Simulation summary

r²SCAN+rVV10 gives an isolated slab with 6 metal-atom layers built from bulk ferroelectric Pca21 HfO2 in the (001) orientation (polar axis ∥ c, per 1×2 cell of 52 Å²: 2 OH⁻ on the positive face, 2 H⁺ on the negative face, 1 Be-for-Hf substitutions, 1 O vacancy, with Be in the surface cation layer at the positive end of the polarization) (remark: not checked against measurements; includes a lasting rearrangement of the host) a solution energy (taking up wurtzite BeO and giving off monoclinic HfO2) of 0.868 eV per Be.